DFT results

At the DFT (PBEsol) level, orthorhombic ScTi2B4 [Immm] shows a density of states within about 0.2 eV of the Fermi level of 0.463 states/eV per atom. According to DFT (PBEsol), tetragonal SrRu2GeP [I4mm] has a density of states within about 0.2 eV of the Fermi level of 0.460 states/eV per atom, a shear modulus (Hill average) of 68.65 GPa, a Young's modulus (Hill average) of 166.2 GPa, an elastic constant C11 of 226.4 GPa, an elastic constant C12 of 90.12 GPa and an elastic constant C13 of 53.92 GPa. According to HSE06 hybrid DFT, monoclinic Al7Sn3 [C2/m] (remark: doubtful) has a density of states within about 0.2 eV of the Fermi level of 0.363 states/eV per atom. At the DFT (PBEsol) level, tetragonal TiRh4Zn2Mg [P4/mmm] (constrained to the TiRh4Zn2Al lattice) shows a density of states within about 0.2 eV of the Fermi level of 0.367 states/eV per atom. According to HSE06 hybrid DFT, orthorhombic TaRh2B4 [Immm] (+1.5% uniaxial deformation along [001], cell otherwise fixed) has a density of states within about 0.2 eV of the Fermi level of 0.177 states/eV per atom, an energy relative to the unstrained cell of 3.857 meV/atom and a uniaxial stress, positive in tension of 8.689 GPa. According to HSE06+D3(BJ), trigonal Sn3Se4Te2 [P-3m1] (uniaxially strained by +1.6% along [11-20]) has a density of states within about 0.2 eV of the Fermi level of 0.055 states/eV per atom, an energy relative to the unstrained cell of 1.504 meV/atom and a uniaxial stress, positive in tension of 1.247 GPa. According to WC, Y3Ir2Au [P4/mmm] has a density of states within about 0.2 eV of the Fermi level of 0.564 states/eV per atom. According to HSE06 hybrid DFT, monoclinic Mg2ScPd2 [C2/m] has a density of states within about 0.2 eV of the Fermi level of 0.326 states/eV per atom. At the r²SCAN+SOC level, monoclinic HfW2TiSi4 [Pm] shows a density of states within about 0.2 eV of the Fermi level of 0.289 states/eV per atom. According to PBEsol+SOC, BaPd2As2 [P4/mmm] has a density of states within about 0.2 eV of the Fermi level of 0.455 states/eV per atom. According to r2SCAN meta-GGA, Y3PdZn2 [P4/mmm] has a density of states within about 0.2 eV of the Fermi level of 0.627 states/eV per atom, a Drude plasma energy (mean over directions) of 3.973 eV, a Drude plasma energy (in the basal plane) of 4.297 eV, a Drude plasma energy (along c) of 3.228 eV, a resistivity times mean free path, ρλ (mean over directions) of 15.07 10⁻¹⁶ Ω m² and a resistivity times mean free path, ρλ (in the basal plane) of 13.17 10⁻¹⁶ Ω m². At the vdW-DF3-opt1 level, A15 Nb3Rh shows a density of states within about 0.2 eV of the Fermi level of 0.812 states/eV per atom.